CuSn2 [Pnma] by r²SCAN -> mean Bader basin volume V_Bader of Cu 14.8 Å^3, mean Bader basin volume V_Bader of Sn 24.7 Å^3
C12H40As2Mn3N8S8 [P-1] by r2SCAN+rVV10 -> mean Bader basin volume V_Bader of N 13.3 Å^3, mean Bader basin volume V_Bader of H 5.9 Å^3, mean Bader basin volume V_Bader of Mn 11.6 Å^3, mean Bader basin volume V_Bader of C 8.2 Å^3, mean Bader basin volume V_Bader of As 13.8 Å^3, mean Bader basin volume V_Bader of S 30.7 Å^3
AmSb3O9 [Cmcm] by r²SCAN -> mean Bader basin volume V_Bader of Am 20.0 Å^3, mean Bader basin volume V_Bader of Sb 8.9 Å^3, mean Bader basin volume V_Bader of O 13.6 Å^3
EuNi2Si2 [I4/mmm] by r²SCAN -> mean Bader basin volume V_Bader of Eu 17.3 Å^3, mean Bader basin volume V_Bader of Ni 14.1 Å^3, mean Bader basin volume V_Bader of Si 16.2 Å^3
Rb2SiS3 [C2/m] by r2SCAN+rVV10 -> mean Bader basin volume V_Bader of Rb 28.5 Å^3, mean Bader basin volume V_Bader of Si 6.0 Å^3, mean Bader basin volume V_Bader of S 36.9 Å^3
Rb3PaPu2S6 [C2/m] by r2SCAN+rVV10 -> mean Bader basin volume V_Bader of Rb 27.7 Å^3, mean Bader basin volume V_Bader of Pa 20.8 Å^3, mean Bader basin volume V_Bader of Pu 21.8 Å^3, mean Bader basin volume V_Bader of S 32.2 Å^3
In3AlN4 [Cm] by r²SCAN -> mean Bader basin volume V_Bader of In 15.0 Å^3, mean Bader basin volume V_Bader of Al 4.3 Å^3, mean Bader basin volume V_Bader of N 16.1 Å^3
C4N5S3 [P-1] by r2SCAN+rVV10 -> mean Bader basin volume V_Bader of C 6.9 Å^3, mean Bader basin volume V_Bader of N 15.1 Å^3, mean Bader basin volume V_Bader of S 19.4 Å^3
GaRh2O6 [P42/mnm] by r²SCAN -> mean Bader basin volume V_Bader of Ga 6.8 Å^3, mean Bader basin volume V_Bader of Rh 10.4 Å^3, mean Bader basin volume V_Bader of O 10.7 Å^3
Nb4FeCo [I422] by r²SCAN -> mean Bader basin volume V_Bader of Nb 16.3 Å^3, mean Bader basin volume V_Bader of Fe 14.5 Å^3, mean Bader basin volume V_Bader of Co 14.8 Å^3
Pd5Al [Pnma] by r²SCAN -> mean Bader basin volume V_Bader of Pd 16.4 Å^3, mean Bader basin volume V_Bader of Al 5.7 Å^3
LaPtAl2Ge [I4mm] by r²SCAN -> mean Bader basin volume V_Bader of La 21.9 Å^3, mean Bader basin volume V_Bader of Pt 34.5 Å^3, mean Bader basin volume V_Bader of Al 8.8 Å^3, mean Bader basin volume V_Bader of Ge 26.1 Å^3
Nb6WMn [I4/mmm] by r²SCAN -> mean Bader basin volume V_Bader of Nb 16.8 Å^3, mean Bader basin volume V_Bader of W 21.0 Å^3, mean Bader basin volume V_Bader of Mn 14.7 Å^3
clinopyroxene magnesium metagermanate [C2/c] by r²SCAN -> mean Bader basin volume V_Bader of Mg 4.7 Å^3, mean Bader basin volume V_Bader of Ge 7.7 Å^3, mean Bader basin volume V_Bader of O 14.0 Å^3
RbTlWS4 [P21/m] by r2SCAN+rVV10 -> mean Bader basin volume V_Bader of Rb 26.6 Å^3, mean Bader basin volume V_Bader of Tl 32.6 Å^3, mean Bader basin volume V_Bader of W 15.0 Å^3, mean Bader basin volume V_Bader of S 33.2 Å^3
Co2GeO3 [P-1] by r2SCAN+U -> mean Bader basin volume V_Bader of Co 10.6 Å^3, mean Bader basin volume V_Bader of Ge 15.2 Å^3, mean Bader basin volume V_Bader of O 12.8 Å^3
Ca3Cu11 [Immm] by r²SCAN -> mean Bader basin volume V_Bader of Ca 14.2 Å^3, mean Bader basin volume V_Bader of Cu 17.1 Å^3
Sr2Ag5In5 [Pmmm] by r²SCAN -> mean Bader basin volume V_Bader of Sr 21.0 Å^3, mean Bader basin volume V_Bader of Ag 23.0 Å^3, mean Bader basin volume V_Bader of In 25.9 Å^3
pentasodium aluminate (Na5AlO4) [Pmmn] by r²SCAN -> mean Bader basin volume V_Bader of Na 9.1 Å^3, mean Bader basin volume V_Bader of Al 3.7 Å^3, mean Bader basin volume V_Bader of O 21.5 Å^3
LiCaP3O9 [P-1] by r²SCAN -> mean Bader basin volume V_Bader of Li 3.4 Å^3, mean Bader basin volume V_Bader of Ca 11.9 Å^3, mean Bader basin volume V_Bader of P 2.8 Å^3, mean Bader basin volume V_Bader of O 15.8 Å^3
Mn3SnBr8 [R-3m] by r2SCAN+U+rVV10 -> mean Bader basin volume V_Bader of Mn 12.6 Å^3, mean Bader basin volume V_Bader of Sn 22.1 Å^3, mean Bader basin volume V_Bader of Br 35.4 Å^3
C10H11ClCuN4O [P-1] by r2SCAN+rVV10 -> mean Bader basin volume V_Bader of Cu 11.2 Å^3, mean Bader basin volume V_Bader of C 10.4 Å^3, mean Bader basin volume V_Bader of O 15.9 Å^3, mean Bader basin volume V_Bader of N 12.0 Å^3, mean Bader basin volume V_Bader of H 5.9 Å^3, mean Bader basin volume V_Bader of Cl 31.1 Å^3
K3Y2PuS6 [C2/m] by r2SCAN+rVV10 -> mean Bader basin volume V_Bader of K 20.7 Å^3, mean Bader basin volume V_Bader of Y 14.6 Å^3, mean Bader basin volume V_Bader of Pu 20.6 Å^3, mean Bader basin volume V_Bader of S 33.2 Å^3
K4La3BiS8 [R-3m] by r2SCAN+rVV10 -> mean Bader basin volume V_Bader of K 21.3 Å^3, mean Bader basin volume V_Bader of La 21.3 Å^3, mean Bader basin volume V_Bader of Bi 22.8 Å^3, mean Bader basin volume V_Bader of S 34.9 Å^3